Calculated properties

r²SCAN run on tetragonal HfZr2TiO8 (I-42m, tetragonal), +1.5% uniaxial strain along [110], other dimensions held finished: mean distance to the nearest neighbour = 1.988 Å, shortest distance from Ti to its first shell of neighbours = 1.853 Å, longest distance from Ti to its first shell of neighbours = 1.871 Å
GGA-PBE run on tetragonal SbTe4 (P4/mcc, tetragonal) finished: energy of formation = 0.07 eV/atom
vdW-DF-C09 run on monoclinic Al3B3N4P2 (Cm, monoclinic) finished: density of states within about 0.4 eV of the Fermi level = 0.102 states/eV per atom
PET-OMat-S+D3(BJ) (machine-learned potential) run on orthorhombic Na2LiS3 (Amm2, orthorhombic) finished: volume = 19.6 Å³/atom